First-principles data

Formula	Space group	Method	Mixing energy relative to Sn₂Si₃ and Sn₂Ge₃ in the C2/m structure [meV per atom]
Sn₄SiGe₅	#8	HSE06	5.519